Simulation summary

DFT (r2SCAN) run on EuAuP in P63/mmc finished: europium electric field gradient (Vzz) = -1.72 ×10²¹ V/m², asymmetry parameter of the electric field gradient at Eu = 0.00, abs(CQ) for Eu = 37.7 MHz, frequency of the uppermost Eu NQR line = 11.3 MHz, phosphorus electric field gradient (Vzz) = -6.37 ×10²¹ V/m², asymmetry parameter of the electric field gradient at P = 0.00
DFT (r2SCAN) run on Sr₃Pd₂Ag₇ in R-3m finished: palladium electric field gradient (Vzz) = -4.44 ×10²¹ V/m², asymmetry parameter of the electric field gradient at Pd = 0.00, abs(CQ) for Pd = 70.9 MHz, frequency of the uppermost Pd NQR line = 21.3 MHz
DFT (r2SCAN) run on CaFe₄Ga₈ in I4/mmm finished: calcium electric field gradient (Vzz) = 2.35 ×10²¹ V/m², asymmetry parameter of the electric field gradient at Ca = 0.00, abs(CQ) for Ca = 2.32 MHz, frequency of the uppermost Ca NQR line = 0.497 MHz, iron electric field gradient (Vzz) = -3.36 ×10²¹ V/m², asymmetry parameter of the electric field gradient at Fe = 0.30
DFT (r2SCAN) run on ZrAgZnSn in Pmmm finished: zirconium electric field gradient (Vzz) = -0.95 ×10²¹ V/m², asymmetry parameter of the electric field gradient at Zr = 0.72, abs(CQ) for Zr = 4.06 MHz, frequency of the uppermost Zr NQR line = 1.12 MHz, silver electric field gradient (Vzz) = 5.95 ×10²¹ V/m², asymmetry parameter of the electric field gradient at Ag = 0.33
DFT (r2SCAN) run on Mg₃ZnS₄ in P-43m finished: magnesium electric field gradient (Vzz) = 0.32 ×10²¹ V/m², asymmetry parameter of the electric field gradient at Mg = 0.00, abs(CQ) for Mg = 1.55 MHz, frequency of the uppermost Mg NQR line = 0.466 MHz, zinc electric field gradient (Vzz) = 0.00 ×10²¹ V/m², sulfur electric field gradient (Vzz) = 4.19 ×10²¹ V/m²
DFT (r2SCAN) run on CaGa4 in I4/mmm finished: calcium electric field gradient (Vzz) = 0.80 ×10²¹ V/m², asymmetry parameter of the electric field gradient at Ca = 0.00, abs(CQ) for Ca = 0.786 MHz, frequency of the uppermost Ca NQR line = 0.168 MHz
DFT (r2SCAN) run on CeNiGa in Pnma finished: nickel electric field gradient (Vzz) = 2.55 ×10²¹ V/m², asymmetry parameter of the electric field gradient at Ni = 0.58, abs(CQ) for Ni = 10.0 MHz, frequency of the uppermost Ni NQR line = 5.27 MHz, gallium electric field gradient (Vzz) = -2.18 ×10²¹ V/m², asymmetry parameter of the electric field gradient at Ga = 0.47
r2SCAN+rVV10 run on ReTeSCl4 in I-4 finished: sulfur electric field gradient (Vzz) = -5.95 ×10²¹ V/m², asymmetry parameter of the electric field gradient at S = 0.15, abs(CQ) for S = 9.98 MHz, frequency of the uppermost S NQR line = 5.01 MHz
DFT (r2SCAN) run on Y₃FeSi₃ in C2/m finished: iron electric field gradient (Vzz) = -2.77 ×10²¹ V/m², asymmetry parameter of the electric field gradient at Fe = 0.53
DFT (r2SCAN) run on CeThS4 in P4/mmm finished: cerium electric field gradient (Vzz) = 0.72 ×10²¹ V/m², asymmetry parameter of the electric field gradient at Ce = 0.00, thorium electric field gradient (Vzz) = -1.42 ×10²¹ V/m², asymmetry parameter of the electric field gradient at Th = 0.00, abs(CQ) for Th = 107 MHz, frequency of the uppermost Th NQR line = 32.0 MHz
DFT (r2SCAN) run on ZrCoZn₃ in P2₁/m finished: zirconium electric field gradient (Vzz) = 4.30 ×10²¹ V/m², asymmetry parameter of the electric field gradient at Zr = 0.41, abs(CQ) for Zr = 18.3 MHz, frequency of the uppermost Zr NQR line = 5.31 MHz, cobalt electric field gradient (Vzz) = 1.87 ×10²¹ V/m², asymmetry parameter of the electric field gradient at Co = 0.34
DFT (r2SCAN) run on Co₂ZrGa in P6₃/mmc finished: cobalt electric field gradient (Vzz) = -1.92 ×10²¹ V/m², asymmetry parameter of the electric field gradient at Co = 0.30, abs(CQ) for Co = 19.5 MHz, frequency of the uppermost Co NQR line = 4.15 MHz, zirconium electric field gradient (Vzz) = -1.75 ×10²¹ V/m², asymmetry parameter of the electric field gradient at Zr = 0.72
DFT (r2SCAN) run on ScCoRh₂C in P4/mmm finished: scandium electric field gradient (Vzz) = -0.59 ×10²¹ V/m², asymmetry parameter of the electric field gradient at Sc = 0.00, abs(CQ) for Sc = 3.12 MHz, frequency of the uppermost Sc NQR line = 0.670 MHz, cobalt electric field gradient (Vzz) = 2.38 ×10²¹ V/m², asymmetry parameter of the electric field gradient at Co = 0.00
DFT (r2SCAN) run on Ca₂Rh₅AgSi₂ in P4/mbm finished: silicon electric field gradient (Vzz) = 1.78 ×10²¹ V/m², asymmetry parameter of the electric field gradient at Si = 0.61
r2SCAN+rVV10 run on SrLaAsO in Pmc2₁ finished: oxygen electric field gradient (Vzz) = -0.99 ×10²¹ V/m², asymmetry parameter of the electric field gradient at O = 0.45, abs(CQ) for O = 0.614 MHz, frequency of the uppermost O NQR line = 0.178 MHz
DFT (r2SCAN) run on Zr₂RuRh in P4/mmm finished: zirconium electric field gradient (Vzz) = 0.88 ×10²¹ V/m², asymmetry parameter of the electric field gradient at Zr = 0.00, abs(CQ) for Zr = 3.73 MHz, frequency of the uppermost Zr NQR line = 1.12 MHz, ruthenium electric field gradient (Vzz) = 0.91 ×10²¹ V/m², asymmetry parameter of the electric field gradient at Ru = 0.00
DFT (r2SCAN) run on Ca2RhZrO6 in P21/c finished: calcium electric field gradient (Vzz) = -2.08 ×10²¹ V/m², asymmetry parameter of the electric field gradient at Ca = 0.23, abs(CQ) for Ca = 2.05 MHz, frequency of the uppermost Ca NQR line = 0.437 MHz, rhodium electric field gradient (Vzz) = -15.5 ×10²¹ V/m², asymmetry parameter of the electric field gradient at Rh = 0.17
DFT (r2SCAN) run on ScIrGa₄ in Cmcm finished: scandium electric field gradient (Vzz) = 3.26 ×10²¹ V/m², asymmetry parameter of the electric field gradient at Sc = 0.49, abs(CQ) for Sc = 17.3 MHz, frequency of the uppermost Sc NQR line = 3.62 MHz
DFT (r2SCAN) run on MnNiP₂ in Pmc2₁ finished: manganese electric field gradient (Vzz) = -3.52 ×10²¹ V/m², asymmetry parameter of the electric field gradient at Mn = 0.32, abs(CQ) for Mn = 28.1 MHz, frequency of the uppermost Mn NQR line = 8.25 MHz, nickel electric field gradient (Vzz) = -1.13 ×10²¹ V/m², asymmetry parameter of the electric field gradient at Ni = 0.40
DFT (r2SCAN) run on TlLu₂F₇ in Cmmm finished: thallium electric field gradient (Vzz) = -6.83 ×10²¹ V/m², asymmetry parameter of the electric field gradient at Tl = 0.69, lutetium electric field gradient (Vzz) = 5.13 ×10²¹ V/m², asymmetry parameter of the electric field gradient at Lu = 0.15, abs(CQ) for Lu = 433 MHz, frequency of the uppermost Lu NQR line = 92.6 MHz
DFT (r2SCAN) run on Mg₃Zn₂In in P4/mmm finished: zinc electric field gradient (Vzz) = 0.41 ×10²¹ V/m², asymmetry parameter of the electric field gradient at Zn = 0.00, abs(CQ) for Zn = 1.20 MHz, frequency of the uppermost Zn NQR line = 0.361 MHz, indium electric field gradient (Vzz) = -1.59 ×10²¹ V/m², asymmetry parameter of the electric field gradient at In = 0.00
DFT (r2SCAN) run on Ca₂PdGa₅ in Cmcm finished: palladium electric field gradient (Vzz) = 15.2 ×10²¹ V/m², asymmetry parameter of the electric field gradient at Pd = 0.16, abs(CQ) for Pd = 242 MHz, frequency of the uppermost Pd NQR line = 72.2 MHz
DFT (r2SCAN) run on K₂YHfS₄ in P2/m finished: yttrium electric field gradient (Vzz) = 1.67 ×10²¹ V/m², asymmetry parameter of the electric field gradient at Y = 0.47, hafnium electric field gradient (Vzz) = 2.94 ×10²¹ V/m², asymmetry parameter of the electric field gradient at Hf = 0.67, abs(CQ) for Hf = 240 MHz, frequency of the uppermost Hf NQR line = 49.0 MHz
r2SCAN+rVV10 run on RbLaMgSe₃ in Cmcm finished: rubidium electric field gradient (Vzz) = 0.24 ×10²¹ V/m², asymmetry parameter of the electric field gradient at Rb = 0.00, abs(CQ) for Rb = 0.788 MHz, frequency of the uppermost Rb NQR line = 0.394 MHz, lanthanum electric field gradient (Vzz) = 8.40 ×10²¹ V/m², asymmetry parameter of the electric field gradient at La = 0.37